Computed values

PET-OMAD-S (machine-learned potential) predicts that the potassium sodium bismuth oxide KNa$_2$BiO$_4$ [No. 121] (remark: without LO-TO splitting) has an ω$_{max}$(Γ) of 599 cm-1.